Simulation summary

According to HSE06, rhombohedral WY6O12 (R-3, #148) has a calculated smallest valence-to-conduction band gap at the same k-point of 4.635 eV. According to HSE06, trigonal Cd3MgTe4 (P3m1, #156) (+1% uniaxial deformation along [1-100]) has a calculated VBM–CBM gap of 1.79 eV.